First-principles data

According to B3PW91, monoclinic HgMg2SeSTe in Cm (remark: doubtful: it includes the strain energy of another functional's geometry) has a formation energy referenced to the P3m1 phases of HgMg2Se2Te and HgMg2S2Te of -1.622 meV/atom.